| Crystal | Space group | System | Method | Result |
|---|---|---|---|---|
| Ta2Ni5 | C2/c | - | DFT (r2SCAN) | density of states N(E) averaged over approximately E_F ± 0.4 eV 0.805 states/eV per atom |
| BiSbAs2 | R3m | Sb-site Sn (Sn_Sb), substitution level 1/7 | r2SCAN+D3(BJ) | unit-cell edge length a 4.002 angstrom; cell length c 24.05 angstrom; mean dopant–neighbour distance over the 3 closest atoms 2.749 angstrom; lattice volume change on a per-atom basis -0.980 % |
| InAl2NAs2 | - | (11-20) film, about 8 Å thick (on the ordered crystal's own axes) | hybrid DFT (HSE06) | electron affinity χ 4.10 eV |
| Sc2MnRh3 | Cmmm | (100) facet, thickness t = 8.7 Å | r2SCAN+rVV10 | WF 4.21 eV |